First-principles data

Compound & Symmetry & Case & Functional & Remark & Result \\
\hline
polar Pca2₁ phase of Hf$_{0.5}$Zr$_{0.5}$O$_2$ with 12.5 cat.% La and compensating vacancies on 3.12% of O sites & - & (001) film at +2% biaxial strain, one quasi-random Hf14Zr14La4O62 cell & r²SCAN+rVV10 & the polar phase is strongly distorted & density 7.713 g/cm³; effective polar phonon frequency 256 cm-1 \\
scandium-doped wurtzite GaN (50% of cation sites) & - & (0001) film at +3% biaxial strain, one quasi-random Ga24Sc24N48 cell & r²SCAN+rVV10 & - & density 4.681 g/cm³; effective polar phonon frequency (perpendicular to c) 510 cm-1; effective polar phonon frequency (along c) 339 cm-1 \\
solid Cu2(C5H10NSe2)4 (C5H10NSe2 has SMILES CCN(CC)C(=[Se])[Se-]) & - & molecular crystal, space group P21/c, 2 formula units per primitive cell & rev-vdW-DF2 & - & density 2.233 g/cm³; lattice constant along the unique axis 10.840 Å \\
TiSi2 & Fddd & randomly placed Ge atoms on Si sites, 6.2 per 100 lattice sites, or 9% of the Si sites & PBEsol & - & density 4.45 g/cm³; volume change from the perfect crystal with as many sites (uncertain by 0.5 points or more) 1.4 % \\
molybdenum & #229 & randomly distributed C interstitials, 12.0 per 100 lattice sites & PBEsol & - & density 10.0 g/cm³; volume change from the perfect crystal with as many sites (uncertain by 0.5 points or more) 6.3 % \\
solid Al(PMe3)Cl3 & - & molecular crystal, space group P21/m, 2 formula units per primitive cell & rev-vdW-DF2 & - & density 1.525 g/cm³; lattice constant along the unique axis 10.197 Å; lowest optical phonon wavenumber at Γ 41 cm-1 \\
yttrium and scandium co-doped monoclinic ZrO$_2$ (P21/c) on 6.25% and 6.25% of cation sites respectively, with 3.12% of O sites vacant for charge compensation & - & stress-free, one quasi-random Zr28Y2Sc2O62 cell & r²SCAN+rVV10 & - & density 5.595 g/cm³; effective polar phonon frequency 344 cm-1 \\
solid Mo(C5Me5)(NtBu)Cl2 & - & molecular crystal, space group P212121, 4 formula units per primitive cell & rev-vdW-DF2 & - & density 1.448 g/cm³; shortest lattice constant 8.557 Å; middle lattice constant 11.801 Å; longest lattice constant 16.954 Å \\
w-GaN:(Zn,O) with Zn substituting 4.17% of cations and O substituting 4.17% of anions & - & stress-free, one quasi-random Ga46Zn2N46O2 cell & r²SCAN+rVV10 & - & density 6.127 g/cm³; effective polar phonon frequency (perpendicular to c) 545 cm-1; effective polar phonon frequency (along c) 523 cm-1 \\
ZrO$_2$ (polar orthorhombic, No. 29) doped with Al and Ta on 6.25% and 6.25% of the cation sites respectively & - & (001) film at -2% biaxial strain, one quasi-random Zr28Al2Ta2O64 cell & r²SCAN+rVV10 & - & density 6.369 g/cm³; effective polar phonon frequency 321 cm-1 \\
zirconium(III) nitride & #225 & random distribution of Al on the Zr sublattice, 5.8 per 100 lattice sites, or 12% of the Zr sites & PBEsol & - & density 7.07 g/cm³; volume change from the perfect crystal with as many sites (uncertain by 0.5 points or more) -2.7 % \\
wurtzite GaN with Sr on 25% of the cation sites and Zr on 25% of the cation sites & - & stress-free, one quasi-random Ga24Sr12Zr12N48 cell & r²SCAN+rVV10 & - & density 5.445 g/cm³; effective polar phonon frequency (perpendicular to c) 399 cm-1; effective polar phonon frequency (along c) 347 cm-1 \\
wurtzite Al0.75Sc0.25N with Mg on 4.17% of the cation sites and O on 4.17% of the anion sites & - & stress-free, one quasi-random Al34Sc12Mg2N46O2 cell & r²SCAN+rVV10 & - & density 3.345 g/cm³; effective polar phonon frequency (perpendicular to c) 619 cm-1; effective polar phonon frequency (along c) 500 cm-1 \\
Hf$_{0.5}$Zr$_{0.5}$O$_2$:Ge (6.25 cat%) in the monoclinic P21/c phase & - & clamped to the polar phase's (111) plane at -2% biaxial strain, in its own lowest orientation, one quasi-random Hf15Zr15Ge2O64 cell & r²SCAN+rVV10 & the monoclinic phase is strongly distorted & density 7.895 g/cm³; effective polar phonon frequency 320 cm-1 \\
solid Ca(hmds)2(tmeda) & - & molecular crystal, space group C2/c, 2 formula units per primitive cell, hypothetical packing copied from the Sr analogue & rev-vdW-DF2 & - & density 1.092 g/cm³; lattice constant along the unique axis 17.287 Å \\
TiAl & P4/mmm & randomly placed interstitial O atoms, 2.9 per 100 lattice sites & PBEsol & - & density 3.94 g/cm³; volume change from the perfect crystal with as many sites (uncertain by 0.5 points or more) 1.1 % \\